DFT results

formula, space group, system, functional, remark, "solute-induced change in volume ΔV per atom of zirconium, referenced to the pure matrix [Å^3]"
W, #229, "ordered Zr-for-W substitution (1 per 16 W sites), neutral W₁₅Zr supercell, space group Pm-3m", DFT-r2SCAN, good to about 1 Å³, 4.0